Q: What does vdW-DF3-opt1 give for the (100) surface of Cs2SnBr4I2 (space group I4/mmm) (11.9 Å film)?
A: The electron affinity is 5.25 eV.

Task: estimate the HSE06 result for rhombohedral AuCrTe<sub>2</sub> (11-20) (space group R-3m) (7.9-Å-thick slab) (remark: doubtful).
Answer: electron affinity 5.11 eV

Task: estimate the PBEsol result for monoclinic AgCdGaTe<sub>3</sub> (space group Cm).
Answer: bulk modulus 45 GPa

Q: What does BEEF-vdW give for Se-site P (site 2 of 2) in hexagonal NbSe<sub>2</sub> (space group P6<sub>3</sub>/mmc) (substitution level 1/32) (remark: doubtful: it includes the strain energy of another functional's geometry)?
A: The substitution energy is 1.21 eV.

Q: What does HSE06 give for As substituting for Si (next to 4 Nb, 9 Si and 1 Ti) in TiNb2Si6 (space group C222) (1 in 24)?
A: The substitution energy is 0.12 eV.

Q: What does r2SCAN give for L12 FePd<sub>3</sub> (space group Pm-3m)?
A: The density of states within about 0.4 eV of the Fermi level is 0.704 states/eV per atom, the spin polarisation near the Fermi level is -47.49 % and the largest spin moment on one atom is 3.586 μB.
As measured, it has an ordered moment of 2.86 μB (Cu3Au type, for Fe).

Q: What does r2SCAN give for monoclinic ScBiO<sub>4</sub> (001) (space group P2/c) (8.0-Å-thick slab)?
A: The surface energy is 1.39 J/m².

Task: estimate the r2SCAN result for hexagonal Sc<sub>3</sub>CoAl<sub>3</sub>Sn<sub>2</sub> (space group P-62m).
Answer: density of states within about 0.2 eV of the Fermi level 0.341 states/eV per atom